Q: What does PET-OMat-S (machine-learned potential) give for rhombohedral SrPtZn2 [R-3m]?
A: The incompressibility is 58 GPa.

Q: What does PET-OMAD-S (machine-learned potential) give for orthorhombic Mg2TaN3 [Cmc21]?
A: The incompressibility is 125 GPa.

Q: What does HSE06 give for tetragonal ZrAgGa2 [P4/mmm]?
A: The incompressibility is 110 GPa.

Q: What does r2SCAN give for cubic NbAlCo4 [F-43m] (remark: doubtful)?
A: The incompressibility is 189 GPa.

Q: What does SevenNet-0 (machine-learned potential) give for triclinic ZnGaAlSO3 [P1]?
A: The incompressibility is 78 GPa.

Q: What does WC give for cubic Pb2AlTaO6 [Fm-3m]?
A: The incompressibility is 185 GPa.

Q: What does MACE-MPA-0 (machine-learned potential) give for tetragonal BaNbNiAs2 [I-4m2]?
A: The incompressibility is 82 GPa.

Task: estimate the SevenNet-l3i5 (machine-learned potential) result for Rb3Na3As2 [R-3m].
Answer: incompressibility 13 GPa

Task: estimate the r2SCAN result for rhombohedral PbCrF6 [R-3].
Answer: incompressibility 17 GPa

Task: estimate the PET-OMat-S (machine-learned potential) result for tetragonal Mg2ScGe [P4/mmm].
Answer: incompressibility 59 GPa

Q: What does r2SCAN give for orthorhombic SrCaMgAsSb [Cmc21]?
A: The incompressibility is 41 GPa.

Q: What does PBEsol give for scheelite-type AgTcO4?
A: The incompressibility is 51 GPa.